HSE06 on r2SCAN geometries gives an O atom (bonded to 2 In, 1 Ga and 1 Zn; 3.47 Å from the defect) at interstitial H (charge -1; as a hydroxyl; nearest metals In at 2.6 Å, In at 2.7 Å, In at 2.8 Å, In at 2.8 Å and Zn at 3.1 Å) in amorphous In-Ga-Zn-O (In:Ga:Zn = 4:2:3) (remark: such values missed their lab check; a learned potential made the glass; it may ionize in a larger cell; metals trap two of the electrons, and in HSE06 such forms are almost never as stable as charge +1; includes a lasting rearrangement of the glass) a NQCC C_Q for ¹⁷O of -2.31 MHz.

LAK on r2SCAN geometries predicts that an O atom (bonded to 1 In, 1 Ga and 1 Zn; 3.31 Å from the defect) at interstitial H (charge -1; as H on metal; nearest metals Ga at 1.6 Å, Ga at 2.0 Å, In at 2.6 Å, Zn at 3.5 Å and Zn at 3.5 Å) in non-crystalline InGaZnO4 formed by cooling at 270 kelvin per picosecond (remark: such values missed their lab check; a learned potential made the glass; usually not the lowest form at this charge) has a NQCC C_Q for ¹⁷O of -4.08 MHz.

LAK on r2SCAN geometries gives an O atom (bonded to 1 In and 3 Zn; 2.85 Å from the defect) at an O vacancy (charge 0; the missing O was bonded to 4 Zn; nearest metals Zn at 1.5 Å, Zn at 1.8 Å, Zn at 2.0 Å, Zn at 2.4 Å and Zn at 3.2 Å) in amorphous In-Zn-O with In:Zn = 1:5 (remark: such values missed their lab check; a learned potential made the glass) a NQCC C_Q for ¹⁷O of 2.40 MHz.

HSE06 on r2SCAN geometries gives an O atom (bonded to 1 In and 2 Ga at 1.85 to 2.11 Å) (the higher in coupling of 2 such) in amorphous In-Ga-Zn-O (In:Ga:Zn = 2:2:1) (defect-free, quenched sample 5) (remark: such values missed their lab check; a learned potential made the glass) a NQCC C_Q for ¹⁷O of 6.34 MHz.

LAK on r2SCAN geometries gives an O atom (bonded to 3 Ga; 3.99 Å from the defect) at interstitial H (charge -1; as H on metal; nearest metals Ga at 1.6 Å, Ga at 2.2 Å, Ga at 3.0 Å, Zn at 3.1 Å and Zn at 3.3 Å) in amorphous Ga-Zn oxide (Ga:Zn = 1:1) (remark: such values missed their lab check; a learned potential made the glass; usually not the lowest form at this charge) a NQCC C_Q for ¹⁷O of 5.69 MHz.

HSE06 on r2SCAN geometries gives an O atom (neighbours In at 2.08 Å (which has 4 O), In at 2.20 Å (5 O), In at 2.22 Å (5 O), In at 2.23 Å (5 O); 2.3 Å from the defect) at an O vacancy (charge 0; the missing O was bonded to 3 In; nearest metals In at 1.7 Å, In at 1.9 Å, In at 2.3 Å, In at 3.1 Å and Ga at 3.3 Å) in amorphous In-Ga-Zn oxide (In:Ga:Zn = 2:1:1) (remark: such values missed their lab check; a learned potential made the glass) a NQCC C_Q for ¹⁷O of -2.25 MHz and an electric field gradient asymmetry parameter of 0.16.

HSE06 on r2SCAN geometries gives an O atom (bonded to 1 Ga and 3 Zn; 2.96 Å from the defect) at an O vacancy (charge +2; the missing O was bonded to 1 Ga and 2 Zn; nearest metals Ga at 1.9 Å, Zn at 2.9 Å, Ga at 2.9 Å, Zn at 3.0 Å and Zn at 3.1 Å) in amorphous Ga-Zn-O with Ga:Zn = 2:1 (remark: such values missed their lab check; a learned potential made the glass) a NQCC C_Q for ¹⁷O of 4.78 MHz.

HSE06 on r2SCAN geometries predicts that an O atom (bonded to 1 In and 3 Ga; 3.99 Å from the defect) at an O vacancy holding one H (charge +1; as H on metal; the missing O was bonded to 3 Ga; nearest metals Ga at 1.8 Å, Ga at 2.0 Å, Ga at 2.1 Å, Ga at 2.8 Å and Ga at 3.4 Å) in amorphous In-Ga-Zn oxide (In:Ga:Zn = 1:4:1) (remark: such values missed their lab check; a learned potential made the glass) has a NQCC C_Q for ¹⁷O of 2.84 MHz.

r²SCAN predicts that an O atom (bonded to 1 In and 3 Ga; to 3 Ga without the defect; 3.34 Å from the defect) at an O vacancy holding one H (charge -1; as H on metal; the missing O was bonded to 1 In and 2 Ga; nearest metals In at 1.5 Å, Ga at 1.7 Å, Ga at 2.7 Å, Ga at 3.5 Å and In at 3.7 Å) in amorphous In-Ga-O with In:Ga = 1:1 (remark: such values missed their lab check; a learned potential made the glass; metals trap two of the electrons, and in HSE06 such forms are almost never as stable as charge +1) has a NQCC C_Q for ¹⁷O of 2.09 MHz and an electric field gradient asymmetry parameter of 0.56.

r²SCAN predicts that an O atom (bonded to 1 In, 1 Ga and 1 Zn; 2.71 Å from the defect) at an O vacancy holding one H (charge -1; as H on metal; the missing O was bonded to 1 In, 1 Ga and 2 Zn; nearest metals Zn at 1.9 Å, Ga at 1.9 Å, Zn at 2.4 Å, In at 3.2 Å and Ga at 3.4 Å) in amorphous In-Ga-Zn-O (In:Ga:Zn = 3:1:2) (remark: such values missed their lab check; a learned potential made the glass; it may ionize in a larger cell; metals trap two of the electrons, and in HSE06 such forms are almost never as stable as charge +1) has a NQCC C_Q for ¹⁷O of 5.57 MHz and an electric field gradient asymmetry parameter of 0.45.

r²SCAN predicts that an O atom (neighbours Ga at 1.87 Å (which has 3 O), Ga at 2.00 Å (5 O), Ga at 2.01 Å (5 O), In at 2.42 Å (6 O); 2.38 Å from the defect) at an O vacancy holding one H (charge +1; as H on metal; the missing O was bonded to 3 Ga; nearest metals Ga at 1.7 Å, Ga at 2.0 Å, Ga at 2.2 Å, Ga at 3.5 Å and Ga at 3.5 Å) in amorphous In-Ga-Zn-O (In:Ga:Zn = 1:3:2) (remark: such values missed their lab check; a learned potential made the glass) has a NQCC C_Q for ¹⁷O of 3.53 MHz and an electric field gradient asymmetry parameter of 0.83.

r²SCAN predicts that an O atom (bonded to 2 In and 1 Zn; 2.83 Å from the defect) at interstitial H (charge -1; as H on metal; nearest metals In at 1.8 Å, In at 2.1 Å, Ga at 2.9 Å, In at 3.0 Å and Ga at 3.4 Å) in amorphous In-Ga-Zn-O (In:Ga:Zn = 2:3:1) (remark: such values missed their lab check; a learned potential made the glass; usually not the lowest form at this charge) has a NQCC C_Q for ¹⁷O of 5.17 MHz and an electric field gradient asymmetry parameter of 0.27.